Computed values

a Si vacancy near the interface of SiO2 on Si0.75Ge0.25(110) strained to Si, 2.6 Å into the Si0.75Ge0.25 from interface 2, at a site bonded to 2 Ge + 2 Si / r2SCAN (remark: one site in one model; shallow levels aren't counted; includes a wider rearrangement of the stack) / stable charge with the Fermi level at the VBM of Si0.75Ge0.25 0.00 e / stable charge with the Fermi level at the CBM of Si0.75Ge0.25 -1 e
N on Si's site near the interface of pseudomorphic Si0.75Ge0.25 on Si(001), d = 2.4 Å into Si from interface 1, 4 bonded Si neighbours / HISS (remark: one site in one model; shallow levels aren't counted) / stable charge with the Fermi level at the VBM of Si0.75Ge0.25 1 e / stable charge with the Fermi level at the CBM of Si0.75Ge0.25 -1 e